Calculated properties

r2SCAN ΔSCF run on wurtzite beryllia, V_O–H_i center, charge -3, atom: Be with 1 H at 1.33 Å, 1 O at 1.80 Å and 4 Be at 1.89 to 2.04 Å, 1.3 Å from the defect (remark: such values missed their lab check, which had only other elements) finished: core-level Be 1s binding-energy shift (relative to the perfect crystal) = -5.74 eV